DFT results

We ran rev-vdW-DF2 on orthorhombic SrPbO$_2$ (space group Fdd2, #43) and found that its magnetic moment is 0.00 μB/atom.

When tetragonal Na$_2$BeC$_4$ (space group P4$_2$/nmc, #137) is calculated with PBEsol, the magnetic moment is 0.00 μB/atom.